bare p(2×2) buckled-dimer (100) surface of silicon modified by adding 0.8 HBr per square nanometer, recoil ejection of SiBr from the surface, SiBr group with 3 Si–Si bonds to the solid and its Si at 2.09 Å below the outermost atom, launched as a whole with 17.86 eV along the outward normal, 1.18 nm² surface cell, T = 0 K, single trajectory by r²SCAN molecular dynamics -> net spin moment inside the atomic spheres of the SiBr at 74.77 fs 0.02 μ_B, net spin moment inside the atomic spheres of the SiBr at 89.33 fs 0.10 μ_B, net spin moment inside the atomic spheres of the SiBr at 102.41 fs 0.11 μ_B, net spin moment inside the atomic spheres of the SiBr at 115.61 fs 0.11 μ_B
the aqueous conversion of [ReO2(C6H6O7)(OH)(H2O)] (distorted octahedral, singlet, ligand bound by 1 alcohol O and 1 carboxyl O, protonated at carboxyl O ×2) to [ReO2(C6H6O7)(OH)] (octahedral, singlet, ligand bound by 1 alcohol O and 2 carboxyl O, protonated at carboxyl O ×2), balanced by liquid water; ligand, in any protonation state: citrate by r²SCAN-D4/SMD//B3LYP-D4 with no outer waters (remark: not checked against measurements) -> standard ΔG at 25 °C -10.7 kJ/mol
HCl-adsorbed GaAs(110) (surface density 0.7 HCl nm⁻², no preadsorbed species), reaction HCl(g) → HCl(surface, split or whole), 1.35 nm² surface cell by HSE06//r²SCAN+rVV10 (remark: r2SCAN+rVV10 missed its lab check on metals) -> integral reaction energy at this coverage, averaged from zero coverage -1.05 eV
Mg-doped, O-deficient Pca2_1 ZrO2 with Mg on 3.12% of cation sites and O vacancies on 1.56% (charge-compensating) plus 3.12% (uncompensated) of the O sites, stress-free, one Zr31MgO61 SQS, homogeneous ferroelectric reversal, oxygen shifting across the cation planes via the Pbcm phase by r²SCAN+rVV10 -> volume per cation site at the transition state 32.79 Å³, computed E_gap (at the transition state) 1.19 eV
α-Al2O3 (space group R-3c), Co on Al's site, charge -1, spin 3/2, about C3 symmetry, nucleus: Co with 6 O at 1.97 to 2.14 Å, part of the defect and with the most spin by HSE -> ∫(ρ↑ − ρ↓) dV over the atom's Voronoi cell 2.710 electrons, spin-up minus spin-down s occupation in the atom's PAW sphere 0.006 electrons, p-orbital spin population in the atom's PAW sphere 0.018 electrons, d-orbital spin population in the atom's PAW sphere 2.672 electrons
gas-phase dissociation TeMe(NEt2) → Te(NEt2) + CH3 by ωB97M-V//ωB97X-D3(BJ) (remark: not checked against measurements) -> energy required to break the bond at T = 0 K 2.06 eV
β-silicon nitride, O_i-Hf_Si complex, charge -2, atom: N with 2 Si at 1.70 Å and 1 Hf at 2.03 Å, 2.0 Å from the defect by r²SCAN ΔSCF (remark: such values missed their lab check) -> ΔEB(N 1s) relative to the same site in the perfect lattice -1.95 eV, N 1s BE shift referenced to the mean over N sites in the pristine host -1.85 eV, N 1s BE shift due to initial-state effects, relative to the same lattice site in the pristine bulk -1.77 eV, final-state term of the N 1s CLS (referenced to the equivalent site in the defect-free bulk) -0.18 eV
one adsorbed Ag atom on the bare (110) surface of RuO2 by transition-state theory on RPBE with rev-vdW-DF2's prefactor (remark: the same calculation in r2SCAN+rVV10 missed its lab check on barriers; the search for paths was incomplete; the slab's magnetism may be an artefact; the prefactor is assumed, and may be tenfold off) -> hopping rate per path in the second easiest direction at 25 °C 1.4e+07 s⁻¹, hopping rate per path in the second easiest direction at 100 °C 1.6e+08 s⁻¹, hopping rate per path in the second easiest direction at 250 °C 2.6e+09 s⁻¹, hopping rate per path in the second easiest direction at 400 °C 1.2e+10 s⁻¹
Pd diffusion in the Ru bulk by r²SCAN (remark: this method missed its lab check) -> vacancy-mediated migration barrier of substitutional Pd on Ru sites, as an Pd–vacancy pair 2.38 eV
amorphous In-Ga-Zn oxide (In:Ga:Zn = 2:3:1), O atom (neighbours Ga at 1.87 Å (which has 4 O), Zn at 1.89 Å (4 O), In at 2.15 Å (6 O), In at 2.20 Å (6 O); 3.97 Å from the defect) at an O vacancy (charge 0; the missing O was bonded to 1 In and 2 Ga; nearest metals In at 1.3 Å, Ga at 1.8 Å, Ga at 2.4 Å, In at 3.3 Å and Zn at 3.5 Å) by r²SCAN with half a core hole (remark: such values missed their lab check; a learned potential made the glass) -> O K-edge NEXAFS onset shift referenced to the same atom without the defect 0.47 eV, O K-edge XANES centroid shift (same atom, with defect minus without) 0.04 eV
amorphous Ga-Zn oxide (Ga:Zn = 5:1), O atom (bonded to 3 Ga at 1.82 to 1.93 Å) (the lower in coupling of 2 such), defect-free, quenched sample 3 by HSE06 on r²SCAN geometries (remark: such values missed their lab check; a learned potential made the glass; the sign means little, as η is near 1) -> ¹⁷O quadrupole coupling constant (C_Q) 4.58 MHz
dimerized diamond(100)-(2×1) surface with a full monolayer of F, one per dimer atom, etch step (*C)2(*CF)CF + H(g) → (*C)2CHF + *CF• (H• breaking the C-C dimer bond), 1.01 nm² surface cell by r²SCAN+rVV10 -> C-H distance of the newly formed bond in the product 1.06 angstrom
orthorhombic nickel monosilicide (space group No. 62), Pt-O complex (substitutional Pt and off-center substitutional O on two Ni sites), MnP type, 96-site supercell, r = 2.98 Å (lattice-site distance 3.85 Å), 2 common host neighbours, O has 3 Si nearest neighbours by PBEsol on rescaled r²SCAN geometries (remark: not checked against measurements; may include binding to the vacancy beside O; the interaction reaches far, so further shells and periodic images may matter) -> binding energy (positive for attraction) 0.032 eV
slab of Pca2_1 Hf0.5Zr0.5O2(111) in contact on both sides with the (111) surface of short-circuited platinum electrodes, 6 cation planes thick, ordered alloy, fcc Pt strained to fit the film, abrupt single-domain model, polarization counted from cubic fluorite, with 1/2 H added for each outermost cation at its top interface, polarized away from the top interface by PBEsol with a finer k-mesh on r²SCAN+rVV10 geometries (remark: the same calculation in HSE06 missed its lab check) -> n-type Schottky barrier with polarisation pointing away from the interface 1.81 eV, electron barrier Φe at the interface with positive bound polarization charge 2.04 eV, hole injection barrier at the electrode from which the polarization points away 2.19 eV, hole Schottky barrier height with polarization pointing toward the interface 1.97 eV
third transition state in the aqueous cleavage of the Si-O bond of Si(OH)3-OH by HF, 6 further explicit waters, etchant at 1 mol/L, associative path; at this point: Si-O breaks by ωB97M-V/SMD//B3LYP-D4 -> Wiberg bond order (WBO) of the silicon–oxygen bond to the leaving group 0.26, IAO partial charge of the central Si 1.94 e, intrinsic atomic orbital (IAO) charge of the departing oxygen -0.75 e
polar orthorhombic (Pca21) Hf0.5Zr0.5O2 with Sc on 6.25% of the cation sites and Cl on 3.12% of the anion sites, stress-free, one quasi-random Hf15Zr15Sc2O62Cl2 cell by HSE (remark: not checked against measurements) -> computed E_gap (counting any defect levels) 5.54 eV
the gas-phase dissociation GeF(hmds)⁺ → GeF + hmds⁺ (rearranged), hmds: bis(trimethylsilyl)amido by ωB97M-V//ωB97X-D3(BJ) (remark: not checked against measurements) -> dissociation energy (T = 0 K) 1.20 eV
restructured form of adsorbate-free C54-TiSi2(001) after adsorbing 11.5 N per nm², reaction NH3(g) → N(surface) + 3/2 H2(g), 1.57 nm² surface cell by RPBE//r²SCAN+rVV10 (remark: not checked against measurements; a rebuilt layer, which a real surface needn't reach) -> integral reaction energy at this coverage, averaged from zero coverage -0.21 eV
cubic SrTiO3 (Pm-3m) with Ta on 3.7% of the Ti sites (6.2×10²⁰ cm⁻³), periodic array of neutral dopants, at the undoped r2SCAN lattice by r²SCAN (remark: not checked against measurements; forms that distort the whole host were lower) -> Δ(EF − E_CBM) on switching on spin-orbit coupling for the pristine host in the rigid-band approximation (RBA) at the same n-type carrier density 0.009 eV
gas-phase protolysis Cu(dmap)2 + HN(CH3)2 → Cu(N(CH3)2)(dmap) + Hdmap, Hdmap: 1-dimethylamino-2-propanol, dmap: 1-dimethylamino-2-propoxide by ωB97M-V//ωB97X-D3(BJ) (remark: this method missed its lab check on activation energies; the saddle lies below the separated products) -> ΔH‡(298 K) relative to separated reactants on the doublet surface 40.3 kJ/mol
α-cristobalite SiO2(101) with a single-silanol density of 4.9 nm⁻², reaction O-WF4(OH)* + H2O → O-WF3(OH)2* + HF (co-reactant's ligand exchange; following O-H* + WF6 → O-WF5* + HF and then O-WF5* + H2O → O-WF4(OH)* + HF; the grafted W is bonded to one O of the surface), 1.63 nm² supercell by transition-state theory on r²SCAN+rVV10 (remark: this method missed its lab check on barriers) -> log10 surface reaction rate constant (s⁻¹, from the adsorbed state, 300 °C) 2.0, log10 surface reaction rate constant (s⁻¹, from the adsorbed state, 400 °C) 3.6
monoclinic zirconia (space group No. 14), Ga_Zr-Cl_O complex, net charge -2, at the O lattice position having 3 Zr atoms 2.05 to 2.16 Å away by r²SCAN (remark: such values missed their lab check) -> O 1s initial-state CLS (binding-energy scale, perfect-crystal reference) of one atom at a distance of 2.2 Å from the defect centre -0.16 eV, O 1s initial-state CLS (binding-energy scale, perfect-crystal reference) of one atom at a distance of 2.5 Å from the defect centre -0.78 eV, O 1s initial-state CLS (binding-energy scale, perfect-crystal reference) of one atom at a distance of 2.9 Å from the defect centre -0.25 eV, O 1s initial-state CLS (binding-energy scale, perfect-crystal reference) of one atom at a distance of 3.0 Å from the defect centre -1.05 eV, O 1s initial-state CLS (binding-energy scale, perfect-crystal reference) of one atom at a distance of 3.1 Å from the defect centre -0.82 eV, O 1s binding energy shift from the defect-free crystal in the initial-state approximation, for one atom 3.4 Å from the defect centre (lower value of 2 site types at this distance) -0.42 eV
polar orthorhombic (Pca21) HfO2 with La on 6.25% of the cation sites and compensating vacancies on 1.56% of the O sites, (001) film at 0% biaxial strain, one quasi-random Hf30La2O63 cell, uniform polarization reversal with oxygen crossing the cation planes, through Pbcm by HSE06 on r²SCAN+rVV10 geometries (remark: not checked against measurements) -> ΔEsw (switching barrier) 180.8 meV per formula unit
amorphous mixed oxide of indium, gallium and zinc in the atomic proportions 4:1:1, O atom (bonded to 3 In; 3.76 Å from the defect) at an O vacancy holding one H (charge -1; as H on metal; the missing O was bonded to 2 In, 1 Ga and 1 Zn; nearest metals Zn at 2.0 Å, In at 2.2 Å, In at 2.3 Å, Ga at 2.5 Å and Ga at 3.3 Å) by r²SCAN (remark: not checked against measurements; a learned potential made the glass; it may ionize in a larger cell; metals trap two of the electrons, and in HSE06 such forms are almost never as stable as charge +1; without the cell's charged background, about 0.2 eV higher per unit of positive charge; with the core hole its sign may differ) -> initial-state chemical shift of the O 1s binding energy from its mean in the defect-free film -0.51 eV, change in the atom's initial-state O 1s binding energy on introducing the defect 0.00 eV